1. oxygen interstitial in the subsurface region of Cu(111), the most weakly bound atom of an adsorbed layer of 9.9 O atoms/nm² (5 per cell), with the others left on the surface, most stable site 2.15 to 4.3 Å deep: r2SCAN+rVV10 on rescaled rev-vdW-DF2 geometries (remark: the same calculation in rev-vdW-DF2 missed its lab check on pure metals; the layer reconstructs the surface, and other reconstructions may be lower; a whole plane shifted sideways, so it may depend on the slab's size; metastable, as a structure with a displaced host atom lies lower; reference state: metastable, as a structure with a displaced host atom lies over 1 eV lower) relative energy (on-surface oxygen taken as zero) -0.58 eV
2. interstitial O in the subsurface region of the N-terminated ε-TaN (10-11) surface, the most weakly bound atom of an adsorbed layer of 4.8 O atoms/nm² (4 per cell), with the others left on the surface, most stable site up to 2.15 Å deep: r2SCAN+rVV10 on rescaled rev-vdW-DF2 geometries (remark: the same calculation in rev-vdW-DF2 missed its lab check on pure metals; metastable, as a structure with another adatom moved lies lower) relative energy (on-surface oxygen taken as zero) 1.61 eV
3. O at a subsurface interstitial site of the Si/Ti-terminated Ti5Si3(0001) surface, the most weakly bound atom of an adsorbed layer of 10.4 O atoms/nm² (5 per cell), with the others left on the surface, most stable site 2.15 to 4.3 Å deep: BEEF-vdW on rescaled rev-vdW-DF2 geometries (remark: the same calculation in rev-vdW-DF2 missed its lab check on pure metals; reference state: metastable, as a structure with one of the layer's atoms under the surface lies lower) relative energy (on-surface oxygen taken as zero) -2.07 eV
4. oxygen interstitial in the subsurface region of Pd(111), the most weakly bound atom of an adsorbed layer of 5.0 O atoms/nm² (3 per cell), with the others left on the surface, most stable site up to 2.15 Å deep: RPBE on rescaled rev-vdW-DF2 geometries (remark: the same calculation in rev-vdW-DF2 missed its lab check on pure metals) relative energy (on-surface oxygen taken as zero) 0.95 eV
5. oxygen interstitial in the subsurface region of Rh(111), the most weakly bound atom of an adsorbed layer of 14.2 O atoms/nm² (8 per cell), with the others left on the surface, most stable site 2.15 to 4.3 Å deep: rev-vdW-DF2 (remark: this method missed its lab check on pure metals) relative energy (on-surface oxygen taken as zero) 1.81 eV
6. interstitial O atom beneath the RuAl(100) surface with Al termination, the most weakly bound atom of an adsorbed layer of 9.8 O atoms/nm² (7 per cell), with the others left on the surface, most stable site up to 2.15 Å deep: BEEF-vdW on rescaled rev-vdW-DF2 geometries (remark: the same calculation in rev-vdW-DF2 missed its lab check on pure metals; the layer reconstructs the surface, and other reconstructions may be lower; metastable, as a structure with a displaced host atom lies lower) relative energy (on-surface oxygen taken as zero) 1.07 eV
7. subsurface interstitial O beneath the ferromagnetic Co(0001) surface, the most weakly bound atom of an adsorbed layer of 4.2 O atoms/nm² (2 per cell), with the others left on the surface, most stable site up to 2.15 Å deep: rev-vdW-DF2 (remark: this method missed its lab check on pure metals) relative energy (on-surface oxygen taken as zero) 2.34 eV
8. subsurface interstitial O under the Ru/Si-terminated CsCl-type RuSi(110) surface, the most weakly bound atom of an adsorbed layer of 9.6 O atoms/nm² (7 per cell), with the others left on the surface, most stable site 2.15 to 4.3 Å deep: rev-vdW-DF2 (remark: this method missed its lab check on pure metals; the layer reconstructs the surface, and other reconstructions may be lower; a whole plane shifted sideways, so it may depend on the slab's size; reference state: metastable, as a structure with another adatom moved lies lower) relative energy (on-surface oxygen taken as zero) 2.79 eV